Simulation summary

## LaNiO4 (P-1), +1% uniaxial strain along [001]
GGA-PBEsol results
density of states within about 0.2 eV of the Fermi energy: 0.525 states/eV per atom
spin polarization near the Fermi level: -78.21 %
max. atomic spin moment m_s: 0.518 μB
strain energy E_s: 0.309 meV/atom
uniaxial stress σ (positive in tension): 0.807 GPa

## NbVC (#160)
SOGGA results
density of states within about 0.2 eV of the Fermi energy: 0.832 states/eV per atom
⟨v_F⟩: 2.765 10⁵ m/s
Drude plasma energy ħω_p averaged over directions: 3.891 eV
ω_p (basal plane): 3.778 eV
intraband plasma energy for polarisation parallel to the c axis: 4.108 eV
orientationally averaged ρλ figure of merit: 9.954 10⁻¹⁶ Ω m²

## WNb2Rh3 (P4/mmm)
r2SCAN+rVV10 results
density of states within about 0.2 eV of the Fermi energy: 0.737 states/eV per atom

## Ti₄W (#12), using the WMo₄ cell parameters
LDA results
density of states within about 0.2 eV of the Fermi energy: 1.346 states/eV per atom

## Cu₂YMg (#225), using the MgScCu₂ cell parameters
r²SCAN results
density of states within about 0.2 eV of the Fermi energy: 0.708 states/eV per atom
⟨v_F⟩: 4.910 10⁵ m/s

## Sr₂Si₃Al₅ (#115)
HISS results
remark: doubtful
density of states within about 0.2 eV of the Fermi energy: 0.312 states/eV per atom

## SrAg2GaGe (Imm2), on the lattice of SrZn2GaGe
r2SCAN+rVV10 results
density of states within about 0.2 eV of the Fermi energy: 0.341 states/eV per atom

## RuLaC₂ (#38), using the LaCoC₂ cell parameters
BEEF-vdW results
density of states within about 0.2 eV of the Fermi energy: 0.414 states/eV per atom
⟨v_F⟩: 4.041 10⁵ m/s
Drude plasma energy ħω_p averaged over directions: 3.990 eV
orientationally averaged ρλ figure of merit: 14.48 10⁻¹⁶ Ω m²